Q: What does r²SCAN give for MgRu4Sn6 (I-42m)?
A: The density of states at the Fermi energy including spin-orbit interaction is 0.48 per eV per atom.

Q: What does r²SCAN give for La2Rh2Sn (C2/c)?
A: The C44 is 20.1 GPa, the C55 is 23.5 GPa, the C66 is 32.9 GPa, the C15 is -6.5 GPa, the C25 is 3.4 GPa and the C35 is -3.8 GPa.

Q: What does r²SCAN give for GeSi (P21)?
A: The ⟨V_Bader⟩(Ge) is 22.8 Å3 and the ⟨V_Bader⟩(Si) is 19.9 Å3.

Task: estimate the r²SCAN result for TaNbNi2B2 (Amm2).
Answer: plasma frequency ω_p 3.41 eV, v_F,rms 3.65 ×10⁵ m/s, resistivity–mean free path product (ρλ) 16.7 ×10⁻¹⁶ Ω m², ħω_p,min 2.18 eV, ħω_p (max) 4.05 eV and product of bulk resistivity and mean free path (ρ_0λ) along the optimal axis 11.5 ×10⁻¹⁶ Ω m²

Task: estimate the r2SCAN+rVV10 result for KC6OF5·2H2O (C2/c).
Answer: electron effective mass in a direction tilted 10 degrees from the a axis 0.63 mₑ, electron effective mass along a direction 10° from the reciprocal axis c* 0.76 mₑ and electron effective mass along the b axis 0.90 mₑ

Q: What does r²SCAN give for Mg6ZnBi (Amm2)?
A: The spectral extent of optical hyperbolicity is 0.00 eV and the average interband dielectric loss factor ε″ over the 800–2500 nm band is 78.

Q: What does r²SCAN give for Co2TaTi (P4/mmm)?
A: The lightness (L*) is 75, the color coordinate a* is 1, the CIELAB b* is -2 and the C* (CIELAB color) is 2.

Task: estimate the r2SCAN+U+rVV10 result for HgNi2Br6 (P-31m).
Answer: closest Ni–Br contact distance 2.57 angstrom and closest Hg–Br contact distance 2.79 angstrom

Task: estimate the r2SCAN+rVV10 result for Au2F8Pt (P-1).
Answer: bulk modulus B 46 GPa

Task: estimate the r2SCAN+U result for NiO6TiW (P-31c).
Answer: per-atom electron population of the occupied O(2p) states 4.9 and occupied O 2p band center relative to the valence band maximum -2.68 eV

Task: estimate the r²SCAN result for BiIrSn (F-43m).
Answer: wavelength of the dip in reflectivity 400 nm and reflectivity at the dip wavelength 36 %

Task: estimate the r2SCAN+rVV10 result for Bi5K6Zn (Pmmn).
Answer: DOS at the Fermi level 0.21 per eV per atom